DFT results

1. amorphous InGaZnO4, Zn atom (bonded to 4 O; 3.88 Å from the defect) at interstitial H (charge -1; as H on metal; nearest metals Zn at 1.7 Å, Ga at 1.8 Å, Zn at 2.7 Å, Ga at 2.9 Å and Zn at 3.0 Å): DFT (r2SCAN) (remark: such values missed their lab check; a learned potential made the glass; usually not the lowest form at this charge) ⁶⁷Zn NQCC (C_Q) 41.2 MHz, asymmetry parameter η of the electric field gradient tensor 0.29